At the HSE06 level, the C_O-Zn_Al associate in sapphire (Al2O3) (charge -1, spin 1, about C1 symmetry, nucleus: Al with 5 O at 1.86 to 1.97 Å and 1 C at 2.07 Å, 2.07 Å from the atom with the most spin) (remark: the isotropic part lacks core polarization) shows a principal ²⁷Al hyperfine value (smallest in size) of 31.6 MHz, a principal ²⁷Al hyperfine value (middle in size) of 31.9 MHz and a principal ²⁷Al hyperfine value (largest in size) of 49.9 MHz. At the HSE06 level, the Ge_Al-S_N associate in wurtzite AlN (P6_3mc, no. 186) (charge +1, spin 1/2, about Cs symmetry, nucleus: Al with 4 N at 1.88 to 1.90 Å, 4.92 Å from the atom with the most spin, mean of 2 alike) (remark: this charge is never the stable one; the isotropic part lacks core polarization) shows a principal ²⁷Al hyperfine value (smallest in size) of 15.3 MHz, a principal ²⁷Al hyperfine value (middle in size) of 15.4 MHz and a principal ²⁷Al hyperfine value (largest in size) of 18.4 MHz.